| Crystal | Space group | System | Method | Computed band gap Eg [eV] |
|---|---|---|---|---|
| CdZnS2 | P-4m2 | at 0.5 GPa | GW (G0W0 from PBE) | 2.42 |